Relaxed structures from a DFT study of these cases:
- bulk wurtzite AlN; stress-free
- bulk fcc Al; stress-free
- a shorted capacitor of wurtzite AlN (0001) between Al(111) electrodes; 8 cation planes thick, fcc Al strained to fit the film, abrupt single-domain model

They can include metastable forms, forms that only their symmetry keeps from distorting, and reference structures, such as a clean host or a free molecule. Many lattices were held, and may come from another functional. Learned potentials proposed many of the starting structures, and made any amorphous part.

A periodic stack of film and electrode (101 Al and 55 N atoms), relaxed in r2SCAN+rVV10 with its third lattice vector free:
156
Lattice="-1.5503 8.0558 0 -7.7517 2.6853 0 -1.0946 -1.0438 33.0738" pbc="T T T"
Al -4.663 2.74 0.016
Al -1.555 2.762 0.018
Al -3.129 5.443 0.016
N -4.676 2.744 1.919
N -7.769 2.753 1.86
N -1.554 2.75 1.92
N -6.218 5.442 1.88
N -3.121 5.452 1.921
N -7.765 8.125 1.876
N -4.669 8.12 1.878
Al -1.563 0.954 2.439
Al -6.228 3.649 2.438
Al -3.117 3.648 2.44
Al -1.56 6.342 2.439
Al -6.218 9.01 2.45
Al -7.761 6.34 2.45
Al -4.675 6.338 2.452
N -1.568 0.959 4.358
N -3.118 3.65 4.361
N -6.224 3.653 4.357
N -7.766 6.338 4.364
N -4.672 6.336 4.375
N -1.563 6.338 4.358
N -6.218 9.016 4.363
Al -7.769 2.755 4.92
Al -4.671 2.755 4.91
Al -1.567 2.753 4.911
Al -6.224 5.437 4.914
Al -3.112 5.438 4.902
Al -7.769 8.126 4.923
Al -4.668 8.131 4.913
N -7.769 2.757 6.829
N -4.67 2.754 6.822
N -1.568 2.755 6.826
N -6.221 5.44 6.843
N -3.118 5.441 6.837
N -7.773 8.126 6.83
N -4.669 8.127 6.843
Al -4.669 6.335 7.311
Al -1.561 0.97 7.4
Al -6.217 3.641 7.4
Al -3.121 3.642 7.393
Al -7.778 6.341 7.4
Al -1.565 6.342 7.401
Al -6.228 9.024 7.399
N -1.57 0.96 9.299
N -6.212 3.653 9.299
N -3.125 3.655 9.294
N -7.765 6.339 9.299
N -9.328 9.027 9.298
N -6.222 9.014 9.298
Al -7.771 2.756 9.91
Al -4.669 2.756 9.909
Al -1.571 2.756 9.906
Al -6.257 5.418 9.912
Al -3.081 5.419 9.913
Al -7.771 8.127 9.91
Al -4.671 8.17 9.912
N -7.768 2.759 11.786
N -4.666 2.752 11.785
N -1.571 2.756 11.783
N -6.21 5.446 11.775
N -3.127 5.446 11.776
N -7.775 8.128 11.786
N -4.67 8.116 11.775
Al -1.563 0.967 12.41
Al -6.215 3.645 12.409
Al -3.121 3.647 12.414
Al -7.774 6.341 12.407
Al -4.668 6.336 12.417
Al -9.32 9.027 12.415
Al -6.226 9.02 12.412
N -1.57 0.964 14.277
N -6.22 3.651 14.276
N -3.119 3.657 14.284
N -7.768 6.333 14.274
N -4.665 6.336 14.285
N -9.323 9.017 14.285
N -6.217 9.02 14.281
Al -7.769 2.755 14.91
Al -4.671 2.758 14.91
Al -1.568 2.755 14.906
Al -6.219 5.44 14.907
Al -3.118 5.442 14.929
Al -7.769 8.12 14.909
Al -4.666 8.128 14.916
N -7.77 2.749 16.782
N -4.679 2.758 16.78
N -1.571 2.758 16.771
N -6.215 5.441 16.772
N -3.119 5.441 16.815
N -7.765 8.115 16.779
N -4.66 8.133 16.787
Al -4.669 0.963 17.424
Al -3.128 3.638 17.449
Al -1.552 0.981 17.453
Al -6.235 3.658 17.452
Al -7.767 6.317 17.451
Al -4.678 6.348 17.451
Al -9.302 9.012 17.457
Al -7.824 4.681 19.921
Al -2.11 0.224 20.045
Al -7.303 1.969 20.012
Al -2.696 2.903 20.032
Al -5.261 3.811 20.027
Al -3.192 5.596 19.99
Al -5.754 6.504 19.999
Al -8.373 7.345 19.991
Al -4.734 1.108 20.071
Al -1.614 1.703 22.343
Al -4.705 5.307 22.343
Al -7.301 6.189 22.318
Al -4.191 2.613 22.386
Al -6.772 3.502 22.362
Al -2.145 4.403 22.36
Al -2.641 7.076 22.398
Al -5.23 7.975 22.361
Al -7.825 8.878 22.36
Al -8.304 3.23 24.722
Al -6.23 5 24.682
Al -8.843 5.894 24.664
Al -4.194 6.8 24.729
Al -6.768 7.713 24.692
Al -9.344 8.573 24.744
Al -3.159 1.432 24.753
Al -5.72 2.334 24.77
Al -3.657 4.101 24.766
Al -7.306 6.197 26.826
Al -2.114 0.288 27.024
Al -7.263 2.001 27.023
Al -3.207 5.59 27.022
Al -4.756 0.984 27.197
Al -2.477 2.965 27.172
Al -5.357 3.937 27.182
Al -7.717 4.28 28.67
Al -5.437 6.78 28.663
Al -8.752 7.53 28.661
Al -2.671 7.084 29.152
Al -5.651 4.963 30.535
Al -9.186 5.352 30.54
Al -7.083 8.241 30.537
Al -2.815 0.291 30.601
Al -6.924 2.559 30.602
Al -2.889 4.964 30.594
Al -4.214 2.606 30.667
N -2.668 -0.064 32.497
N -7.295 2.601 32.499
N -8.866 5.299 32.474
N -5.766 5.279 32.469
N -2.672 5.275 32.493
N -7.301 7.975 32.468
N -4.21 2.605 32.631
Al -1.112 -0.977 32.992
Al -7.321 4.4 33.026
Al -8.852 7.087 33.023
Al -5.761 7.068 33.023
